DFT results

crystal & system & theory & remark & result \\
\hline
dissociation of adsorbed SiFCH3 into adsorbed CH3 and SiF on the Si-terminated NbSi2(10-12) surface & - & rev-vdW-DF2 & not checked against measurements & reaction energy for separately adsorbed reactants and products -0.49 eV \\
pristine Ru(0001) & reaction [C6H17N2Si]* + HfCpCl3 → Cl* + [C6H17N2Si]Hf(C5H5)Cl2* (HfCpCl3 = trichloro(cyclopentadienyl)hafnium) at a full inhibitor layer of bis(dimethylamino)dimethylsilane (bound by SiMe2(NMe2)2 → SiC6H17N2* + ½ H2; 1.9 per nm²), 1.57 nm² periodic slab model & r2SCAN+rVV10 & not checked against measurements & reaction energy from the separated reactants to the adsorbed products -0.43 eV \\
the reaction N(CH3)3* → CH3N(CH2)CH3* + H* on Ir(111) & - & RPBE//rev-vdW-DF2 & not checked against measurements & reaction energy for separately adsorbed reactants and products -0.16 eV \\
the reaction RhCl(CO)2* + AlH2* → Rh(CO)2* + AlH2Cl* on Rh(111) & - & RPBE//rev-vdW-DF2 & this method puts whole depositions too far uphill; a bond is so stretched that an adsorbate may be little more than its pieces & reaction energy for separately adsorbed reactants and products -1.04 eV \\
amorphous SiN:H network in which H makes up 20% of the atoms (Si44N62H26 cell) & reaction Si-H + H2 → Si-H + H2 of one molecule with one Si-H bond, attack at Si bearing 1 H and 3 N, leaving H attached to 1 Si, at one 1.47 Å bond selected for a low-energy product & r2SCAN on r2SCAN+rVV10 geometries & the same calculation in r2SCAN+rVV10 missed its lab check on reaction energies; the glass is a bond-switching model; an exchange, so it measures only a rearrangement of the glass & energy change on reaction (starting from the free gas and the empty glass, by-product lost to the gas phase, negative if energetically favoured) 0.00 eV \\
Mo(NH)F2*-to-Mo(HF)NF* conversion on Mo/N-terminated beta-Mo2N(001) & - & optB88-vdW//rev-vdW-DF2 & this method puts whole depositions too far uphill & reaction energy for separately adsorbed reactants and products 1.82 eV \\
reaction SiHOC(CH3)(CHC(CH3)(O))* → acac* + SiH* on Ni/Si-terminated NiSi(010) (axes b < a < c) & acac: acetylacetonate & rev-vdW-DF2 & not checked against measurements & reaction energy for separately adsorbed reactants and products -0.66 eV \\
the reaction Si2H6* → 2 SiH3* on Si-terminated CoSi2(111) & - & RPBE//rev-vdW-DF2 & not checked against measurements; an adsorbed state has a lower form, perhaps behind a barrier & reaction energy for separately adsorbed reactants and products -1.23 eV \\
I atom transfer from adsorbed SiF2I to the Si-terminated NiSi2(111) surface, leaving SiF2* & - & optB88-vdW//rev-vdW-DF2 & not checked against measurements & reaction energy for separately adsorbed reactants and products 0.04 eV \\
scission of surface-bound MoO(CH2CHCHCH2) into surface-bound MoO and CH2CHCHCH2 on Mo(110) & - & RPBE//rev-vdW-DF2 & this method puts whole depositions too far uphill; close to its periodic image, so may depend on the cell's size & reaction energy for separately adsorbed reactants and products 0.40 eV \\
AlHI* dissociation to AlH* + I* on the RhAl(110) surface exposing both Al and Rh & - & optB88-vdW//rev-vdW-DF2 & this method puts whole depositions too far uphill; a bond is so stretched that an adsorbate may be little more than its pieces & reaction energy for separately adsorbed reactants and products -0.09 eV \\
H/Si(110) (1 H on each first-layer Si) & reaction B2H6 → B2H5* + H* (opening one of the surface's Si-Si bonds), 1.25 nm² periodic slab model & r2SCAN+rVV10 & not checked against measurements & reaction energy from the separated reactants to the adsorbed products 0.56 eV \\